compound & space group & case & functional & remark & result & experiment \\
\hline
KCu$_{2}$Rh$_{6}$O$_{12}$ & #12 & - & DFT-r2SCAN & the magnetic order is undecided & max. atomic moment 0.48 Bohr magnetons; magnetic polarization J 0.13 T; abs((N_↑ − N_↓)/(N_↑ + N_↓)) at E$_{F}$ 90 %; energy by which FM order is favored over the best competing order 0.0 meV per magnetic atom & - \\
Ag$_{2}$ZnBe$_{3}$Al$_{2}$Te$_{8}$ & #81 & - & HSE06 with spin-orbit coupling where it matters, at 300 K & - & hole density-of-states effective mass (HSE06) 0.69 m_e & - \\
CoMnScSbO6 & R3 & (0001) surface & DFT-r2SCAN & - & E$_{surf}$ 0.82 J/m^2 & - \\
La$_{3}$BC$_{2}$N (100) & #63 & - & DFT-r2SCAN & - & WF 2.04 eV & - \\
La$_{3}$Mg$_{3}$Ni$_{2}$Al (0001) & #189 & no spin & DFT-PBEsol & - & E$_{surf}$ 0.97 J/m^2 & - \\
La3Th2Ti2N8 & C2/m & - & DFT-r2SCAN & - & net magnetization 0.00 μB/atom & - \\
Ta2Mo2O11 & R-3m & - & G0W0 with spin-orbit coupling & - & theoretical bandgap energy 4.43 eV & - \\
Na$_{3}$MoO$_{4}$(OH) & #62 & - & DFT-HSE06 & - & theoretical bandgap energy 5.00 eV & - \\
Sr$_{4}$GeN$_{4}$ (13$\bar{3}$) & #15 & - & DFT-r2SCAN & perhaps lowered by a distortion & E$_{surf}$ 0.80 J/m^2 & - \\
CsCuTeS$_{7}$ & #5 & - & r2SCAN+rVV10 & - & net magnetization 0.00 μB/atom & - \\
rock-salt ZrO & Fm-3m & - & DFT-r2SCAN & - & formation energy per atom -2.44 eV atom⁻¹ & - \\
Sc$_{2}$Zr$_{3}$N$_{5}$ & #139 & slab: large & DFT-r2SCAN & - & hydrogen adsorption energy calculated with the r²SCAN functional -0.24 eV & - \\
Ca$_{2}$AgGaTe$_{4}$ & #121 & - & r2SCAN+rVV10 & - & atomic volume 36.6 A^3/atom & - \\
ZrPtGe & #187 & - & DFT-r2SCAN & - & net magnetization 0.00 μB/atom & - \\
VMoC2 & P63/mmc & - & DFT-r2SCAN & - & formation energy per atom -0.29 eV atom⁻¹ & - \\
NaCa$_{3}$Mn$_{6}$O$_{16}$ & #8 & neutral V$_{O}$ defect & DFT-r2SCAN & - & ΔM$_{tot}$ per vacancy 2 Bohr magnetons & - \\
ZrBi$_{2}$ & #62 & - & r2SCAN+rVV10 & with spin-orbit coupling & formation energy ΔE$_{cp}$ relative to the most competing phases 33 meV per atom & - \\
scheelite SrWO4 & I41/a & (101) surface & r2SCAN+rVV10 & - & E$_{surf}$ 0.83 J/m^2 & - \\
Ti2Sn2N & P63/mmc & - & DFT-r2SCAN & - & net magnetization 0.00 μB/atom & - \\
τ-MnAl & - & double counting: fixed, kelvin: 600, wavelength: 633 & r2SCAN+DMFT at 600 K with a fixed double counting & - & E$_{g}$ from paramagnetic DMFT optics 0.0 eV; R(633 nm) from DMFT 52 % & - \\
CeCoSn$_{2}$ (100) & #11 & - & DFT-r2SCAN & on (100), N next to Ce, H to Ce and Sn & ΔE‡_diss from NH$_{3}$(g) (r²SCAN) 0.03 eV; r2SCAN NH$_{3}$* dissociation barrier 0.90 eV; r2SCAN TS energy for NH$_{3}$ dissociation relative to the gas-phase molecule and clean surface 0.03 eV; r2SCAN dissociative adsorption energy of NH$_{3}$ (adjacent fragments) -0.83 eV & - \\
Ba$_{7}$SrPb$_{6}$Ti$_{2}$O$_{24}$ & #146 & - & DFT-HSE06 & - & atomic volume 14.6 A^3/atom & - \\
La$_{2}$O$_{2}$Te & #139 & - & DFT-r2SCAN & - & r2SCAN electronic dielectric constant 6.21 & - \\
Zn$_{2}$Mn$_{3}$O$_{8}$ & #212 & - & DFT-HSE06 & - & theoretical smallest valence-to-conduction band separation at the same k-point 3.61 eV; density ρ 5.14 g/cm^3; formation energy ΔE$_{cp}$ relative to the most competing phases 9 meV per atom & Zn2Mn3O8 (ordered spinel): density 5.06 g/cm³ (X-ray density) \\